r2SCAN+rVV10 predicts that Pd₂SI₂ (I4₁/amd, #141) has an E_above_hull of 44 meV per atom, a crystal binding energy relative to isolated atoms of 3.28 eV/atom, a ρ of 5.56 g/cm^3 and a spin-orbit-corrected formation energy per atom of -0.299 eV/atom.